Calculated properties

[HISS] monoclinic HfO₂, substitutional calcium impurity at the hafnium site neighboring a fluorine interstitial defect, total spin moment of 1 μB in the -2 charge state and 0 μB in the -3 charge state, with a metastable structure in the -3 charge state (remark: one charge is never the lowest (negative U); such values missed their lab check): PL band width W(0 K) for electron capture by the -2 state = 0.68 eV
[TASK] In vacancy near the interface of pseudomorphic In₀.₅Ga₀.₅As on InP(001), 8.1 Å deep in In₀.₅Ga₀.₅As, measured from interface 1, 4-fold coordinated by As (remark: one site in one model; a metastable level in HSE06; the defect moves or rebonds away from this site; not converged with the cell's size; the same calculation in HSE06 missed its lab check): (+1/0) charge transition level above the VBM of In₀.₅Ga₀.₅As = 0.72 eV
[binary-encounter-Bethe (BEB) theory on Hartree-Fock orbitals with an ωB97M-V threshold] gaseous SiF2(NHtBu), name: (tert-butylamido)difluorosilicon (remark: this method missed its lab check): peak electron-impact total ionization cross section (TICS) = 16.2 Å²
[r²SCAN+rVV10//rev-vdW-DF2] TiBr₄* → TiBr₃* + Br* over Al-terminated Al₃Ti(110) in the presence of 3.6 CH₃CH(CH₂)CH₃ per nm², simulation cell of 1.4 nm² in the surface plane (remark: the same calculation in rev-vdW-DF2 missed its lab check on clean surfaces' barriers; the layer rearranges into a higher form than its reference, and a lower one may exist): ETS − E(gas-phase reactant) = 0.02 eV
[rev-vdW-DF2] (111) face of bare iridium, ordered monolayer of the amine C18H39N (R-NH2 → RNH2*, R = octadecyl), 5.24 molecules/nm², 1 per cell (remark: this kind of calculation missed its lab check; such changes were mostly too negative): work function change upon coating = -3.67 eV
[TASK on r²SCAN geometries] AlSb (F-43m) with Cd on 3.12% of the Al sites (5.4×10²⁰ cm⁻³), periodic array of neutral dopants, at the undoped r2SCAN+rVV10 lattice, no spin-orbit coupling (remark: not checked against measurements): p/NA = 1
[HSE06 hybrid DFT] wurtzite AlN, substitutional carbon impurity at the nitrogen site neighboring a substitutional carbon impurity at the nitrogen site, charge +3, spin 1/2, about Cs symmetry, nucleus: Al with 3 N at 1.81 to 2.19 Å, 2 C at 1.93 to 2.24 Å and 2 Al at 2.61 Å, 2.24 Å from the atom with the most spin (remark: the sign means little, as η is near 1): ²⁷Al CQ = -20.0 MHz, asymmetry of the EFG tensor = 0.98
[HSE06 on r²SCAN+rVV10 geometries] In-for-Zn substitution at the (21-30) 180° domain wall of wurtzite-structure ZnO, array of kinks spaced 2.5 cells apart on an IDB*, wall moves as the kinks move, defect of charge +1, wall area 89 Å²/defect (remark: not checked against measurements; uncorrected for its images' field, which can attract the wall): energy barrier for the DW to step through the point defect, easy direction of motion = 0.255 eV, energy barrier for the DW to step through the point defect, hard direction of motion = 0.258 eV, overall energy barrier for the domain wall to pass the defect, easier direction = 0.524 eV, largest overall uphill energy for the domain wall to get past the defect, harder of the two directions = 0.550 eV
[RPBE//rev-vdW-DF2] AlH(CH₃)₂* → Al(CH₃)₂* + H* on Cl-precovered Al/Rh-terminated RhAl(110) (5.9 Cl/nm²), simulation cell of 1.01 nm² in the surface plane (remark: the layer rearranges into a higher form than its reference, and a lower one may exist; the clean surface's value is doubtful): change in transition-state energy from the clean surface, with both energies relative to the gas = 0.74 eV
[HSE06 on r²SCAN geometries] 4H-SiC (space group P6₃mc) in which Pb replaces 6.25% of the Si atoms (3.0×10²¹ cm⁻³), charge-neutral periodic doping, hexagonal site bonded to 4 carbon atoms, cell fixed to the undoped r2SCAN lattice, dopant site symmetry 3m, no spin-orbit interaction (remark: not checked against measurements; another form is close in energy, and other methods may prefer it): free carriers per dopant in the host bands = 0.00, theoretical energy gap between the highest occupied and lowest unoccupied bands of the doped cell on the k-point mesh = 2.659 eV
[r²SCAN on HSE06 geometries] diamond cubic Si, zinc on a lattice site neighboring a nickel interstitial defect, charge 0, spin 1, about C3v symmetry, nucleus: Si with 4 Si at 2.35 to 2.37 Å, 4.3 Å from the atom with the most spin, mean of 6 alike (remark: the ground state is unsure; the isotropic part lacks core polarization): isotropic part of the ²⁹Si hyperfine tensor = -4.97 MHz, A_dip(²⁹Si) (A∥ = A_iso + 2A_dip) = -1.28 MHz
[HSE06 hybrid DFT] H_i close to the Si(001)–HfSiO₄ boundary, 0.6 Å into the Si from interface 1, the upper (001) face of Si against HfSiO4, bonded to 1 O at charge +1, bonded to 2 Hf at charge -1 (remark: one site in one model): total spin magnetization in charge state 0 = 1 μB, H–Si bond length, the shortest bond of the H atom, in charge state 0 = 1.573 angstrom, IAO-based partial atomic charge on H at total charge 0 = -0.10 e, largest atomic Hirshfeld spin population, on Si, charge state 0 = 0.18 μB